Simulation summary

Task: estimate the DFT (r2SCAN) result for Ni3In2Ge (P6/mmm).
Answer: theoretical bandgap energy 0.00 eV

Task: estimate the DD-RSH-CAM with spin-orbit coupling result for Sc3Ge6SbTe12 (P-1).
Answer: theoretical bandgap energy 0.83 eV

Q: What does hybrid DFT (HSE06) give for rhombohedral GeTe?
A: The theoretical bandgap energy is 0.77 eV.
In experiments on it, the optical gap is 0.5 eV.

Q: What does G0W0 with spin-orbit coupling give for Bi7SbO12 (P1)?
A: The theoretical bandgap energy is 2.67 eV.

Q: What does hybrid DFT (HSE06) give for orthorhombic BaSi2O5?
A: The theoretical bandgap energy is 6.60 eV.

Task: estimate the DD-r²SCANH with spin-orbit coupling result for BaYCuS3 (Cmcm).
Answer: theoretical bandgap energy 2.46 eV

Q: What does r²SCAN+rVV10 give for In4As3S (I-42m)?
A: The theoretical bandgap energy is 0.00 eV.

Task: estimate the r²SCAN+rVV10 result for Rb2GeCl4 (Pnma).
Answer: theoretical bandgap energy 3.98 eV

Task: estimate the hybrid DFT (HSE06) result for HgZn3Te4 (Pm).
Answer: theoretical bandgap energy 1.49 eV

Task: estimate the HSEsol result for BiCu24As7S32 (P-42m).
Answer: theoretical bandgap energy 0.54 eV

Task: estimate the hybrid DFT (HSE06) result for GeSi4 (I41/a).
Answer: theoretical bandgap energy 1.11 eV
As measured, Si0.8Ge0.2 (alloy, amorphous) has an optical gap of 1.62 eV (film, hydrogenated (a-Si1-xGex:H), glow discharge).

Q: What does DFT (r2SCAN) give for KGa3O5 (Pna2_1)?
A: The theoretical bandgap energy is 2.93 eV.

Q: What does hybrid DFT (HSE06) give for Zn(OH)F (P212121)?
A: The theoretical bandgap energy is 5.06 eV.
In experiments on Zn(OH)F (Pna21), the optical gap is 3.25 eV (298 K, indirect transition assumed, UV-Vis Tauc plot).

Q: What does hybrid DFT (HSE06) give for La11AgNb4O28 (P1)?
A: The theoretical bandgap energy is 2.53 eV.

Task: estimate the DFT (r2SCAN) result for Ta2V3Si (P6_3/mmc).
Answer: theoretical bandgap energy 0.00 eV

Task: estimate the hybrid DFT (HSE06) result for CdBeS2 (Pca21).
Answer: theoretical bandgap energy 3.61 eV